compound  symmetry  system  functional  remark  result
single interstitial Ta atom in a-Si2N2O  -  charge state 0, averaged over the lowest-energy site in each cell  r2SCAN+rVV10 on r2SCAN geometries  not checked against measurements; a learned potential made the glass; the guest binds to a flaw of the glass in some cells  solution energy with respect to elemental bulk Ta 1.77 eV; E_sol (ref. free Ta atom) -6.53 eV
an extra Y atom in amorphous Ta50N32O18  -  relaxed from the largest voids, mean over sites  DFT-r2SCAN  not checked against measurements; a learned potential made the glass  solution energy with respect to elemental bulk Y -2.45 eV
HfC (hafnium carbide)  Fm-3m  B bound to the Hf vacancy, B (4 C neighbours), off-lattice host C, energy incl. vacancy formation, B delivered from B2H6 with H2 released, μ_Hf = pure Hf  PBEsol on rescaled r2SCAN geometries  not checked against measurements  heat of solution without zero-point correction 6.62 eV; E_sol incl. r2SCAN ZPE 6.28 eV
Ti3SiC2 (titanium silicon carbide)  P63/mmc  H bound to the Si vacancy, hydrogen absorbed from gaseous H2 at a site bordered by 3 Ti, counting the cost of creating the vacancy by moving one Si to its elemental phase  DFT-r2SCAN  not checked against measurements  heat of solution without zero-point correction 1.17 eV; dissolution energy including zero-point vibrational energy 1.23 eV
single interstitial Rh atom in a-Ta3N5  -  charge state +1, EF at midgap, averaged over the lowest-energy site of each cell  HSE06 on r2SCAN geometries  not checked against measurements; a learned potential made the glass  E_sol (ref. free Rh atom) -5.06 eV
ZrSi2  Cmcm  C trapped at a vacancy of Si, the lowest of the inequivalent Si sites, C next to 2 Si, including the vacancy's formation, C taken from diamond, removed Si referred to the pure element  DFT-r2SCAN  not checked against measurements  heat of solution without zero-point correction 1.97 eV
Hf (hafnium)  P63/mmc  Be in an interstitial position (Be_i)  optB86b-vdW on r2SCAN geometries  not checked against measurements  Be defect formation energy (reference: elemental bulk Be) 1.78 eV
Zr (zirconium)  P63/mmc  F in an interstitial position (F_i), most stable position, F coordination: 6 Zr, F source: F2(g)  DFT-r2SCAN  not checked against measurements  heat of solution without zero-point correction -4.24 eV; dissolution energy including zero-point vibrational energy -4.22 eV
RhAl (rhodium aluminide)  Pm-3m  K dopant on an Al site (K_Al), element-rich limits at μi = μi(pure element) or where a vacancy formation energy reaches zero, other compounds neglected  DFT-r2SCAN  not checked against measurements  solution energy of K under Rh-rich conditions, relative to bulk K 3.58 eV; solution energy of K under Al-rich conditions, relative to bulk K 5.36 eV
vitreous Na2Si2O5  -  one triplet O2 molecule, energetically preferred site in one glass model, centered 2.54 Å from the nearest atom of the unperturbed network, closest approach O–Na at 2.42 Å  PBE0-D3(BJ) on r2SCAN+rVV10 geometries  not checked against measurements; a learned potential made the glass; the search can miss sites where the gas takes an electron or reacts  gas insertion energy E_ins (w.r.t. the free gas, negative for binding) 0.11 eV
amorphous MgAl2O4  -  one N2 molecule, at one cell's lowest site, centred 2.54 Å from the nearest atom of the undisturbed glass, closest contact N to Mg 2.45 Å  PBE0-D3(BJ) on r2SCAN+rVV10 geometries  not checked against measurements; a learned potential made the glass  gas insertion energy E_ins (w.r.t. the free gas, negative for binding) 0.52 eV
NbAl3 (niobium trialuminide)  I4/mmm  Rh dopant on a Nb site (Rh_Nb)  DFT-r2SCAN  not checked against measurements  Rh impurity formation energy, referenced to bulk Rh and bulk Nb 0.26 eV
vitreous La2Si2O7  -  one Kr atom, energetically preferred site in one glass model, centered 2.86 Å from the nearest atom of the unperturbed network, closest approach Kr–O at 3.01 Å  r2SCAN+rVV10  not checked against measurements; a learned potential made the glass  gas insertion energy E_ins (w.r.t. the free gas, negative for binding) -0.03 eV; zero-point energy correction to the solution energy 0.02 eV
ZrB2 (zirconium diboride)  P6/mmm  Ir dopant on a Zr site (Ir_Zr), element-rich limits at μi = μi(pure element) or where a vacancy formation energy reaches zero, other compounds neglected  DFT-r2SCAN  not checked against measurements; may not be converged with the cell's size  solution energy of Ir under Zr-rich conditions, relative to bulk Ir 5.46 eV; solution energy of Ir under B-rich conditions, relative to bulk Ir 2.26 eV
HfN  Fm-3m  Cr on Hf's site, rich limits set by the pure elements or spontaneous vacancies, ignoring other compounds  RPBE on r2SCAN geometries  not checked against measurements  solution energy of Cr under Hf-rich conditions, relative to bulk Cr 2.36 eV; solution energy of Cr under N-rich conditions, relative to bulk Cr 1.59 eV
Ta5N6  P63/mcm  C bound to the Ta vacancy, the lowest of the inequivalent Ta sites, C next to 1 N, host N/Ta displaced off the lattice sites, including the vacancy's formation, C taken from CH4 with release of H2, removed Ta referred to the pure element  DFT-r2SCAN  not checked against measurements; the real crystal is probably full of vacancies, unlike this ideal one; a site further from the vacancy may bind it more  heat of solution without zero-point correction 5.14 eV; dissolution energy including zero-point vibrational energy 4.62 eV
CoSi2 (cobalt disilicide)  Fm-3m  Os dopant on a Co site (Os_Co), element-rich limits at μi = μi(pure element) or where a vacancy formation energy reaches zero, other compounds neglected  PBEsol on r2SCAN geometries  not checked against measurements  solution energy of Os under Co-rich conditions, relative to bulk Os 1.57 eV; solution energy of Os under Si-rich conditions, relative to bulk Os -0.17 eV
AlTiN2  I41/amd  Sb dopant on an Al site (Sb_Al), atomically ordered alloy  optB86b-vdW on r2SCAN geometries  not checked against measurements  Sb impurity formation energy, referenced to bulk Sb and bulk Al 7.30 eV
Pt (platinum)  Fm-3m  Br in an interstitial position (Br_i), preferred site, Br with 4 Pt nearest neighbors, HBr as Br source and H2 as by-product  r2SCAN+rVV10 on rescaled r2SCAN geometries  not checked against measurements; run without spin, though r2SCAN would give the crystal moments; the small cell strains the interstitial, raising its energy  heat of solution without zero-point correction 7.30 eV; E_sol incl. r2SCAN ZPE 7.32 eV
an extra Sc atom in hydrogenated amorphous silicon carbide (SiC:H) with 42% H  -  charge +3, Fermi level at mid-gap, mean over cells' lowest sites  DD-PBE0 on r2SCAN geometries  not checked against measurements; the glass is a bond-switching model; charge or spin leaves the guest in some cells; the glass settled further in some cells  E_sol (ref. free Sc atom) 0.61 eV
TiRu  Pm-3m  Au dopant on a Ti site (Au_Ti)  optB86b-vdW on r2SCAN geometries  not checked against measurements; may not be converged with the cell's size  Au impurity formation energy, referenced to bulk Au and bulk Ti 2.08 eV
an extra Co atom in amorphous Na2Si2O5  -  charge 0, mean over cells' lowest sites  r2SCAN+rVV10 on r2SCAN geometries  not checked against measurements; a learned potential made the glass  solution energy with respect to elemental bulk Co 2.73 eV; E_sol (ref. free Co atom) -2.16 eV
WC (tungsten carbide)  P-6m2  Bi dopant on a C site (Bi_C), element-rich limits at μi = μi(pure element) or where a vacancy formation energy reaches zero, other compounds neglected  optB86b-vdW on r2SCAN geometries  not checked against measurements  solution energy of Bi under W-rich conditions, relative to bulk Bi 10.95 eV; solution energy of Bi under C-rich conditions, relative to bulk Bi 11.44 eV
Pd2Si (palladium silicide)  P-62m  Cl bound to the Pd vacancy, lowest inequivalent Pd site, Cl nearest neighbours: 6 Pd, 5 Si, host Si off lattice sites, including creation of the vacancy, Cl from Cl2(g), removed Pd relative to pure Pd  r2SCAN+rVV10 on rescaled r2SCAN geometries  not checked against measurements  heat of solution without zero-point correction 2.37 eV; E_sol incl. r2SCAN ZPE 2.38 eV
Ni3Al (trinickel aluminide)  Pm-3m  I bound to the Al vacancy, I uptake from HI with H2 evolution, at a site bordered by 12 Ni, counting the cost of creating the vacancy by moving one Al to its elemental phase  r2SCAN+rVV10 on rescaled r2SCAN geometries  not checked against measurements; run without spin, though r2SCAN would give the crystal moments  heat of solution without zero-point correction 3.66 eV; E_sol incl. r2SCAN ZPE 3.68 eV
AlSc  Pm-3m  In dopant on a Sc site (In_Sc), element-rich limits at μi = μi(pure element) or where a vacancy formation energy reaches zero, other compounds neglected  DFT-r2SCAN  not checked against measurements  solution energy of In under Sc-rich conditions, relative to bulk In 1.34 eV; solution energy of In under Al-rich conditions, relative to bulk In 0.36 eV
W2C (ditungsten carbide)  P-31m  Ge dopant on a W site (Ge_W)  DFT-r2SCAN  not checked against measurements  Ge impurity formation energy, referenced to bulk Ge and bulk W 3.05 eV
Al3Ni2  P-3m1  Fe dopant on a Ni site (Fe_Ni)  RPBE on r2SCAN geometries  not checked against measurements  Fe impurity formation energy, referenced to bulk Fe and bulk Ni 1.15 eV
IrSi (iridium monosilicide)  Pnma  Ni dopant on an Ir site (Ni_Ir), element-rich limits at μi = μi(pure element) or where a vacancy formation energy reaches zero, other compounds neglected  RPBE on r2SCAN geometries  not checked against measurements  solution energy of Ni under Ir-rich conditions, relative to bulk Ni 0.07 eV; solution energy of Ni under Si-rich conditions, relative to bulk Ni -1.26 eV
AlOs  Pm-3m  Zr dopant on an Al site (Zr_Al)  RPBE on r2SCAN geometries  not checked against measurements  Zr impurity formation energy, referenced to bulk Zr and bulk Al -0.12 eV
an extra Hf atom in amorphous TaB2  -  relaxed from the largest voids, mean over sites  RPBE on r2SCAN geometries  not checked against measurements; a learned potential made the glass; the glass settled further at some sites  solution energy with respect to elemental bulk Hf -0.37 eV
Ta4N3  I4/mmm  Sn in an interstitial position (Sn_i), vacancy-ordered rock-salt structure  DFT-r2SCAN  not checked against measurements; the ideal crystal is unstable in this method  Sn defect formation energy (reference: elemental bulk Sn) 8.70 eV